formula, space group, system, functional, remark, result
ordered Ba0.5Sr0.5SnS3, "Amm2, no. 38", -, HSE, -, calculated band gap 0.94 eV
ordered Ba2Sn0.5Si0.5Se4, "Pm, no. 6", -, r²SCAN, -, mass per unit volume 4.879 g/cm^3; mean distance to the closest neighbouring atom 2.649 Å; unit-cell parameter a 7.212 Å; unit-cell edge length b 7.208 Å; c lattice constant 9.172 Å; conventional unit cell angle β 108.6 deg
RuPdAl2, "Fm-3m, no. 225", -, GGA-PBEsol, -, "D(E) averaged from about 0.2 eV below to about 0.2 eV above E_F 0.354 states/eV per atom; ⟨v_F⟩ 4.908 10⁵ m/s; unscreened plasma energy averaged over polarisation directions 4.917 eV; product of resistivity and electron mean free path, averaged over directions 14.01 10⁻¹⁶ Ω m²"
Sc6S2Se2Te5, "C2/m, no. 12", -, OFR2, -, calculated band gap 0.67 eV
Rb2MgSiTe4, I-42m, -, GGA-PBEsol, without LO-TO splitting, highest optical phonon frequency at Γ 344 cm⁻¹
CrFe4Pd, "F-43m, no. 216", -, r²SCAN, -, magnetic moment per atom 2.55 μB per atom
CuIn4AlTe8, "P-42m, no. 111", -, HSEsol, -, lowest q = 0 optical phonon frequency ν_opt (minus sign if imaginary) 37.07 cm⁻¹
GaPbIO6, "P312, no. 149", -, GGA-PBEsol, -, direction-averaged hole mass m_h (harmonic mean) 0.638 m_e; Voigt–Reuss–Hill shear modulus 44.81 GPa; VRH Young's modulus 117.3 GPa; elastic modulus C11 210.4 GPa; elastic modulus C12 103.6 GPa
Rb2TeO4, "I4/mmm, no. 139", -, SCAN+rVV10, -, formation enthalpy -1.61 eV per atom
Mg4AsPN6, "Cm, no. 8", -, PET-OMAD-S (machine-learned potential), -, incompressibility 143 GPa
Cr2Mn, "Cmcm, no. 63", -0.8% biaxial strain parallel to (010), r²SCAN, -, lowest q = 0 optical phonon frequency ν_opt (minus sign if imaginary) 145.2 cm⁻¹
Cu2CdSnS2Se2, "C2, no. 5", -, LDA, doubtful: it includes the strain energy of another functional's geometry, formation enthalpy -0.41 eV per atom